Compound  Space group  Method  Result
orthorhombic RhTi3  Cmcm  PET-OMAD-S (machine-learned potential)  shear modulus (Hill average) 50.93 GPa; Young's modulus (Hill average) 136.2 GPa; Poisson's ratio (Hill average) 0.338; longitudinal speed of sound in a polycrystal 5.542 km/s; transverse speed of sound in a polycrystal 2.745 km/s; elastic Debye temperature 370.8 K
monoclinic GaIn2Ag8  C2/m  MACE-MPA-0 (machine-learned potential)  shear modulus (Hill average) 17.89 GPa; Young's modulus (Hill average) 49.59 GPa; highest zone-centre vibration of the computed cell 134.2 cm⁻¹; energy of mixing from Ag8In3 and Ag8Ga3 in the C2/m structure 2.975 meV/atom; Poisson's ratio (Hill average) 0.386; longitudinal speed of sound in a polycrystal 3.195 km/s
cubic Pb3HgTe4  Pm-3m  DFT-PBEsol  shear modulus (Hill average) 20.93 GPa; Young's modulus (Hill average) 54.48 GPa; Poisson's ratio (Hill average) 0.302; longitudinal speed of sound in a polycrystal 2.917 km/s; transverse speed of sound in a polycrystal 1.554 km/s; elastic Debye temperature 162.9 K
monoclinic EuCa3Ge2As4  Cm  MACE-MPA-0 (machine-learned potential)  shear modulus (Hill average) 21.79 GPa; Young's modulus (Hill average) 56.52 GPa; highest zone-centre vibration of the computed cell 207.1 cm⁻¹; energy of mixing from Ca2GeAs2 and Eu2GeAs2 in the Cmc21 structure -0.472 meV/atom; Poisson's ratio (Hill average) 0.297; longitudinal speed of sound in a polycrystal 3.978 km/s
Cu4SnSiTe6  Cm  MACE-MPA-0 (machine-learned potential)  shear modulus (Hill average) 18.53 GPa; Young's modulus (Hill average) 49.06 GPa; highest zone-centre vibration of the computed cell 302.0 cm⁻¹; energy of mixing from Cu2SnTe3 and Cu2SiTe3 in the Imm2 structure -1.509 meV/atom; Poisson's ratio (Hill average) 0.324; longitudinal speed of sound in a polycrystal 3.519 km/s
monoclinic WMoZrO8  Cc  PET-MAD-S 1.6 (machine-learned potential)  shear modulus (Hill average) 43.11 GPa; Young's modulus (Hill average) 112.2 GPa; highest zone-centre vibration of the computed cell 989.0 cm⁻¹; energy of mixing from ZrMo2O8 and ZrW2O8 in the C2/c structure 2.870 meV/atom; Poisson's ratio (Hill average) 0.302; longitudinal speed of sound in a polycrystal 5.110 km/s
Fe8Pt4NiPd  Amm2  SevenNet-l3i5 (machine-learned potential)  shear modulus (Hill average) 91.88 GPa; Young's modulus (Hill average) 244.0 GPa; highest zone-centre vibration of the computed cell 400.3 cm⁻¹; energy of mixing from Fe4Pt2Ni and Fe4Pt2Pd in the I4mm structure 13.11 meV/atom; Poisson's ratio (Hill average) 0.328; longitudinal speed of sound in a polycrystal 5.128 km/s
tetragonal ZnPtRhTi  I-4m2  MACE-MPA-0 (machine-learned potential)  shear modulus (Hill average) 77.77 GPa; Young's modulus (Hill average) 206.0 GPa; elastic constant C11 263.2 GPa; elastic constant C12 168.6 GPa; elastic constant C13 155.8 GPa; elastic constant C33 270.8 GPa